{"compound": "a single Mn adatom on Ni(100)", "method": "RPBE", "remark": "the same calculation in r2SCAN+rVV10 missed its lab check on metal adatoms", "ΔE_ads from the free atom (negative = exothermic) [eV]": -3.126}
{"compound": "a single Zr adatom on Au(111)", "method": "r²SCAN+rVV10", "remark": "this method missed its lab check on metal adatoms; the adatom is metastable, as it's lower once it enters or rearranges the surface", "ΔE_ads from the free atom (negative = exothermic) [eV]": -4.602}
{"compound": "isolated tantalum adatom on the (111) surface of aluminum subjected to 3% tensile biaxial strain", "method": "DFT (PBEsol)", "remark": "the same calculation in r2SCAN+rVV10 missed its lab check on metal adatoms", "ΔE_ads from the free atom (negative = exothermic) [eV]": -5.504}
{"compound": "Al/Ta(100) (single adatom)", "method": "RPBE", "remark": "the same calculation in r2SCAN+rVV10 missed its lab check on metal adatoms", "ΔE_ads from the free atom (negative = exothermic) [eV]": -3.817}
{"compound": "a single Pb adatom on monolayer MoSe2", "method": "HSE06+D3(BJ)//r²SCAN+rVV10", "remark": "the same calculation in r2SCAN+rVV10 missed its lab check on metal adatoms", "ΔE_ads from the free atom (negative = exothermic) [eV]": -1.285}
{"compound": "Ge/Mg(0001) (single adatom)", "method": "RPBE", "remark": "not checked against measurements", "ΔE_ads from the free atom (negative = exothermic) [eV]": -2.789}
{"compound": "isolated W adatom on Mo(110) with 25% Ir in the top layer", "method": "r²SCAN+rVV10", "remark": "this method missed its lab check on metal adatoms; the added element's arrangement is assumed", "ΔE_ads from the free atom (negative = exothermic) [eV]": -6.861}
{"compound": "one W adatom on surface-alloyed Cu(100) (top-layer atomic ratio W:Cu = 1:3)", "method": "DFT (PBEsol)", "remark": "the same calculation in r2SCAN+rVV10 missed its lab check on metal adatoms; a lower site may have been missed; the adatom is metastable, as it's lower once it enters or rearranges the surface; the adatom is partly embedded, or the surface buckles under it; the added element's arrangement is assumed", "ΔE_ads from the free atom (negative = exothermic) [eV]": -7.582}
{"compound": "Re/Zn(0001) (single adatom)", "method": "r²SCAN+rVV10", "remark": "this method missed its lab check on metal adatoms; functionals disagree on its spin", "ΔE_ads from the free atom (negative = exothermic) [eV]": -3.217}
{"compound": "a single Ag adatom on Ru(10-10)", "method": "DFT (PBEsol)", "remark": "the same calculation in r2SCAN+rVV10 missed its lab check on metal adatoms", "ΔE_ads from the free atom (negative = exothermic) [eV]": -3.180}
{"compound": "a single Ru adatom on bare monoclinic HfO2(-111)", "method": "r²SCAN+rVV10", "remark": "this method missed its lab check on metal adatoms; the adatom is metastable, as it's lower once it enters or rearranges the surface", "ΔE_ads from the free atom (negative = exothermic) [eV]": -2.915}
{"compound": "a single Y adatom on Ag(111)", "method": "RPBE", "remark": "the same calculation in r2SCAN+rVV10 missed its lab check on metal adatoms", "ΔE_ads from the free atom (negative = exothermic) [eV]": -2.412}